DFT results

Formula  Space group  System  Functional  Remark  Result
Al2 Rh1 Ru1  Fm-3m  -  r2SCAN  -  atomic volume 13.2 Å³ per atom
Si1 W1  P4/nmm  -  r2SCAN  -  atomic volume 14.0 Å³ per atom
As1 O1 Sc1 Zn1  R-3m  -  r²SCAN+D3(BJ)  -  hole effective mass (harmonic mean over directions) 0.289 m_e
Ga1 In3 Sb4  P-4m2  -  PET-OMat-S (machine-learned potential)  -  compression modulus 38 GPa
Ag1 V1 Zn2  P4/mmm  -  r2SCAN  -  phonon contribution to the basal-plane electrical resistivity at 300 K 18.09 micro-ohm cm; c-axis ρe-ph at 300 K 24.90 micro-ohm cm; electron-phonon coupling constant λ 0.371; conduction-electron mean free path at 300 K 6.516 nm
K1 Li2 Na1 Se2  P4mm  -  PBEsol  doubtful  hole effective mass (harmonic mean over directions) 0.676 m_e
scheelite-type CaMoO4  -  biaxially strained by +1% in the (110) plane  MACE-MPA-0 (machine-learned potential)  -  total energy per atom referenced to zero strain 0.980 meV atom⁻¹; mean in-plane stress σ∥ (positive = tensile) 1.127 GPa
Cd1 Mg1 Se7 Zn5  R3m  -  r2SCAN  -  effective mass of electrons 0.13 m_e
K1 Rh1 Se2  R-3m  -  PBEsol  -  atomic volume 22.2 Å³ per atom
YSc2InN4  Cmmm  -0.5% biaxial strain in the (001) plane  PBEsol  -  lowest optical-branch frequency at the BZ center (negative for an imaginary mode) 119.1 cm⁻¹
orthorhombic CsPbBr3  Pnma  uniaxial strain ε = +1.2% along [100]  r2SCAN  -  calculated Eg^dir 3.405 eV
Ag1 Pd1  Pmmn  -  PET-OMAD-S (machine-learned potential)  without LO-TO splitting  highest phonon wavenumber at q = 0 (without LO–TO splitting) 204 cm⁻¹
Ga1 Na1 S2  P-3m1  -  r2SCAN  -  effective mass of electrons 0.46 m_e
Ba3CoN2O  P4/mmm  -  r2SCAN  -  atomic volume 21.8 Å³ per atom
Mg1 Pt3 Ti2  P4/mmm  -  HSE06  without LO-TO splitting  highest phonon wavenumber at q = 0 (without LO–TO splitting) 298 cm⁻¹
Al1 In4 P1 Sb4  R3m  -  HSE06  -  atomic volume 31.9 Å³ per atom